Computed values

1L AgBiP<sub>2</sub>Se<sub>6</sub> (CuInP<sub>2</sub>S<sub>6</sub> prototype), relaxed from a polar start, dipole up | HSE06 on r²SCAN+rVV10 geometries (remark: not checked against measurements) | out-of-plane 2D polarization (positive upward) 0.740 pC/m | electrostatic potential step (vacuum above minus below) 0.084 V